Computed values

r²SCAN with half a core hole predicts that an O atom (neighbours Zn at 1.94 Å (which has 4 O), Zn at 2.08 Å (6 O), In at 2.10 Å (6 O), Zn at 2.13 Å (5 O)) in amorphous InGaZnO4 (a-InGaZnO4) (pristine structure from quench run 7, 1 eV line broadening, absolute energy scale set by the measured peak of ZnO) (remark: not checked against measurements; a learned potential made the glass) has an O K-edge σ_abs at peak 1 of 3 of 1.05 Mb, an absolute height of the 2nd of 3 peaks in the oxygen K-edge absorption spectrum of 0.99 Mb and an absolute height of the 3rd of 3 oxygen K-edge absorption peaks of 0.95 Mb.